{"compound": "BaTiO3", "space_group": "P4mm", "system": "tetragonal perovskite structure, in tension along [101], other stresses relaxed", "method": "r²SCAN", "remark": "in r2SCAN the structure is unstable, or nearly so, even before it's strained", "Ti-O bond length (most elongated bond of this type) under a tensile strain of 7.5% [Å]": 2.441, "Ti-O bond length (most elongated bond of this type) under a tensile strain of 10% [Å]": 2.523, "Ti-O bond length (most elongated bond of this type) under a tensile strain of 12.5% [Å]": 2.641}